DFT results

Crystal, Space group, System, Method, Result
LuCuO2 (lutetium copper oxide), R-3m, -1% equibiaxial strain in (10-10), r2SCAN, volume per atom 14.3 Å³/atom
Ga3Mg6Si2Ge, C2, -, BEEF-vdW, mean density of states in a window of roughly ±0.4 eV centred on E_F 0.226 states/eV per atom; formation energy referenced to the Amm2 phases of Mg2GaSi and Mg2GaGe 0.748 meV atom⁻¹